At the r²SCAN+rVV10//rev-vdW-DF2 level, dissociation of adsorbed CH$_{3}$N(CH$_{2}$)CH$_{3}$ into CH$_{3}$N(CH$_{2}$)CH$_{2}$* and H* on Al-terminated Ni$_{2}$Al$_{3}$(10$\bar{1}$1) (remark: the same calculation in rev-vdW-DF2 missed its lab check) shows an activation barrier relative to the adsorbed reactant of 1.44 eV.

At the CCSD(T)//ωB97X-D3(BJ) level, the gas-phase reaction MoOCl$_{3}$ + H$_{2}$O$_{2}$ → MoO(OOH)Cl$_{2}$ + HCl (remark: the same calculation in ωB97M-V missed its lab check on transition metals' reaction enthalpies) shows an enthalpy of reaction at 298 K of -21.6 kJ/mol.

According to DD-r²SCAN, a complex of F incorporated on the O sublattice and S incorporated on the O sublattice in monoclinic HfO$_{2}$ (in its lowest form at each charge) (remark: the pair may not be bound; not checked against measurements) has a (3+/1+) transition level above the valence band of 2.20 eV, a pressure coefficient of the (+3/+1) charge transition level with respect to the valence band edge of -15 meV/GPa and a pressure dependence of the (+3/+1) level depth below E$_{C}$, d(E$_{C}$ − E$_{T}$)/dP of 23 meV/GPa.

At the r²SCAN with semicore states level, an O atom (bonded to 1 In and 2 Ga at 1.84 to 2.10 Å) in amorphous indium-gallium oxide (2:1 In:Ga) (defect-free, quenched sample 3) (remark: such values missed their lab check; a learned potential made the glass) shows a nuclear quadrupole coupling constant C_Q of ¹⁷O of 4.63 MHz.

According to optB88-vdW//rev-vdW-DF2, the reaction RuCl2(CO)3* + Zn* → RuCl(CO)3* + ZnCl* on Ru(0001) precovered with 15.7 Zn per nm² (in-plane cell area 1.59 nm²) (remark: the same calculation in rev-vdW-DF2 missed its lab check on clean surfaces' barriers; it may split as it lands) has an energy barrier measured from the isolated adsorbed reactants of 0.06 eV.

According to r2SCAN, substitutional In on the P site at the In-core 90° Shockley partial in InP (space group F$\bar{4}$3m) (Burgers vector 1/6⟨112⟩, line along ⟨110⟩, glide plane (111), core structure: glide set, with the double-period reconstruction, one defect per 16.7 Å of line) (remark: this method missed its lab check in Si) has a segregation energy to the dislocation with E$_{F}$ at VBM + 0.54 eV, sign chosen so that positive means attraction of 1.93 eV and a segregation energy to the dislocation with E$_{F}$ at VBM + 1.03 eV, sign chosen so that positive means attraction of 1.59 eV.

According to r²SCAN+rVV10, the (0001) surface of AlN with an F : top-Al ratio of 3 : 4, loaded with 2.0 HF/nm² (1.00 nm² cell) (remark: a rebuilt layer, which a real surface needn't reach; the polar slab has an unscreened field) has a valence band edge of the top half of the slab, referenced to the vacuum level of -8.44 eV and an E$_{CBM}$ − E$_{vac}$ for the slab's top half of -3.38 eV.

At the r²SCAN on r²SCAN+rVV10 geometries level, a C atom (bonded to 3 H and C; C-C 1.51 Å; one of 6 alike) of intact adsorbed Ti(OiPr)4 on adsorbate-free Cu(111) (coverage 0.67 per nm²) (remark: the hole is probably overscreened in this small cell) shows a Q$_{Bader}$ of C (final state, incl. core-hole charge) of -1.13 e and a ΔN$_{Bader}$ of the adsorbate (core-hole state minus ground state, overestimates charge transfer) of 0.38.

According to rev-vdW-DF2, the reaction Co(iPr-amd)2* → Co(iPr-amd)* + iPr-amd* on Si-terminated CoSi2(111) precovered with 0.7 iPr-amd per nm² (1.49 nm² cell, iPr-amd: N,N'-diisopropylacetamidinate) (remark: this method missed its lab check on clean surfaces' barriers; a lower path may have been missed; only an estimate, as no saddle converged) has an activation barrier relative to the adsorbed reactant of 1.81 eV and an E$_{a}$,app (from the gas-phase reactant) of 0.28 eV.

At the r²SCAN+rVV10 level, the reaction PCl2* → PCl* + Cl* (decomposition of an adsorbed fragment; the group's Cl moves to a surface Si atom that is two bonds from its site, and its P atom bonds to a surface Si atom that is bonded to its site) at the two atoms of one dimer (Si-PCl2 and Si-Cl) on Si$_{0.5}$Ge$_{0.5}$(001)-(2×1) at the Si in-plane lattice parameter (ε = −2.0%), otherwise clean (2.36 nm² cell) (remark: its electronic state is in doubt; one random arrangement of the alloy) shows a ΔZPE of the activation barrier (from an intermediate) of -0.03 eV.

At the rev-vdW-DF2 level, SiH$_{3}$SiH$_{2}$* on Co/Si-terminated CoSi(100) bearing 3.2 pre-adsorbed N,N′-dimethylacetamidinate (Me-amd) ligands per nm² (1.56 nm² cell, Me-amd: N,N'-dimethylacetamidinate) (remark: this method missed its lab check on clean surfaces; the layer has a lower arrangement that the search missed; the clean surface's cell may differ in width) shows an adsorption energy relative to that on the clean surface (positive = destabilized) of 1.90 eV.

According to r²SCAN+rVV10 on rescaled r²SCAN geometries, the V_Co–Br complex in CoAl (space group Pm$\bar{3}$m) (Br next to 8 Al and 6 Co, including the vacancy's formation, Br taken from HBr with release of H2, removed Co referred to the pure element) (remark: not checked against measurements; run without spin, though r2SCAN would give the crystal moments) has a dissolution energy neglecting zero-point vibrations of 6.50 eV and an impurity solution energy after r2SCAN zero-point correction of 6.50 eV.

At the r2SCAN level, a metal with a share of the trapped electrons at interstitial H (charge -1; with two electrons trapped on metals) in amorphous 1:1:4 indium-gallium-zinc oxide (remark: such values missed their lab check; a learned potential made the glass; most sites may ionize in a larger cell; most sites include a lasting rearrangement of the glass; most sites are probably less stable than at charge +1) shows a mean abs(C_Q) of ⁶⁷Zn for 15 sites with Zn as that atom of 17.4 MHz, a smallest absolute ⁶⁷Zn quadrupole coupling constant C_Q among 15 sites occupied by Zn of 11.3 MHz, a ⁶⁷Zn NMR quadrupolar coupling magnitude abs(C_Q), highest of 15 Zn sites of 30.3 MHz and a 1σ width of the distribution of zinc-67 quadrupolar coupling (C_Q) magnitudes over 15 Zn sites of 5.7 MHz.

According to RPBE//r²SCAN+rVV10, the removal of one surface atom as GaF3(g) on GaN(0001), with three F for every four top Ga atoms, after replacing 5.7 N per nm² by 3 F each (1.05 nm² cell) (remark: not checked against measurements; a rebuilt layer, which a real surface needn't reach; an upper bound; the polar slab has an unscreened field) has an energy required for removal at the least strongly held site found, any ligands being taken from the surface of 0.38 eV.

At the RPBE//rev-vdW-DF2 level, the surface step Al(CH$_{3}$CH(CH$_{2}$)CH$_{3}$)3* + CuI* → Al(CH$_{3}$CH(CH$_{2}$)CH$_{3}$)3I* + Cu* at θ-CuAl$_{2}$ (101), Al/Cu termination (remark: this method puts whole depositions too far uphill) shows a reaction energy relative to isolated adsorbed species, without coadsorbate interactions of -0.03 eV.

At the LAK on r²SCAN geometries level, heavily beryllium-doped AlSb (F-43m, 1.1×10²¹ dopant atoms/cm³ on 6.25% of the aluminum sites) (periodic array of neutral dopants, at the undoped r2SCAN+rVV10 lattice, no spin-orbit coupling) (remark: not checked against measurements) shows a ΔE$_{VBM}$ (doped minus undoped, host cores aligned) of 0.134 eV, a retained spectral weight at the valence band maximum (VBM) of 99 %, a Be contribution to the valence band maximum of 1.3 %, an E$_{C}$(doped) − E$_{C}$(undoped) with the host cores aligned of 0.100 eV, an unfolded spectral weight of the conduction band minimum of 99 % and a beryllium character of the conduction band edge of 1.2 %.

According to RPBE on r²SCAN geometries, Ge diffusion via vacancies in TaN (space group P$\bar{6}$2m) (on Ta's site, paired with a vacancy of Ta) (remark: not checked against measurements; a structure wasn't relaxed in its final electronic state; activation energies built on it missed their lab check) has an energy barrier for migration parallel to [001] of 3.72 eV, an upper-bound migration barrier for diffusion in the (001) plane of 4.85 eV, an upper bound on the 3D migration barrier of 5.34 eV and a highest saddle-point energy for solute jumps, relative to the most stable solute–vacancy pair of 1.09 eV.

According to RPBE//rev-vdW-DF2, SiHCl$_{2}$/Rh(100) (remark: the same calculation in rev-vdW-DF2 missed its lab check) has a formation energy relative to HCl(g), SiH$_{4}$(g) and H$_{2}$(g) of -2.24 eV.

According to G0W0@ωB97X-D3(BJ)//ωB97X-D3(BJ), gaseous BH(PH3) (name: hydrido(phosphine)boron) (remark: not checked against measurements) has a binding energy of occupied level 7, counted from the highest, with levels of like energy grouped of 15.3 eV, a binding energy of occupied level 8, counted from the highest, with levels of like energy grouped of 15.4 eV, a binding energy of occupied level 9, counted from the highest, with levels of like energy grouped of 16.6 eV and a binding energy of occupied level 10, counted from the highest, with levels of like energy grouped of 22.5 eV.

According to optB88-vdW//rev-vdW-DF2, H2 adsorbed on Al-terminated γ-TiAl(110) precovered with 17.5 Al per nm² (1.37 nm² cell) (remark: the same calculation in rev-vdW-DF2 missed its lab check on clean surfaces; an adsorbed state may be short-lived) has a binding energy to the surface (negative if bound) of -0.05 eV and an adsorption energy relative to that on the clean surface (positive = destabilized) of 0.01 eV.

According to HSE06 on r²SCAN geometries, an O atom (bonded to 4 In; to 3 In without the defect; 3.79 Å from the defect) at interstitial H (charge -1; as a hydroxyl; nearest metals Zn at 2.5 Å, In at 2.5 Å, In at 2.7 Å, In at 2.8 Å and In at 3.0 Å) in amorphous 4:1:1 indium-gallium-zinc oxide (remark: such values missed their lab check; a learned potential made the glass; metals trap two of the electrons, and in HSE06 such forms are almost never as stable as charge +1; includes a lasting rearrangement of the glass) has a nuclear quadrupole coupling constant C_Q of ¹⁷O of -2.64 MHz.

According to ωB97X-D3(BJ), the gas-phase abstraction Co(Me-amd)2 + CH3 → Co(CH3NC(CH2)NCH3)(Me-amd) + CH4 (Me-amd: N,N'-dimethylacetamidinate) has an activation entropy at 298 K and 1 bar (from separated reactants, quintet path) of -129.1 J/(mol K) and a zero-point contribution to the activation enthalpy (from separated reactants, quintet path) of -2.2 kJ/mol.

At the HSE06 on r²SCAN geometries level, an O atom (bonded to 3 Ga; 3.51 Å from the defect) at an O vacancy holding one H (charge -1; as H on metal; the missing O was bonded to 2 Ga and 2 Zn; nearest metals Ga at 1.8 Å, Zn at 2.1 Å, Zn at 2.1 Å, Ga at 2.4 Å and Ga at 3.3 Å) in amorphous gallium-zinc oxide (2:1 Ga:Zn) (remark: such values missed their lab check; a learned potential made the glass; metals trap two of the electrons; includes a lasting rearrangement of the glass) shows a nuclear quadrupole coupling constant C_Q of ¹⁷O of 6.54 MHz.

At the HSE06 level, interstitial Pt in α-CaF$_{2}$ (remark: a lower state may be missing; a further charge may be stable; this method missed its lab check) shows a minimum stable charge q$_{min}$ of -2 e.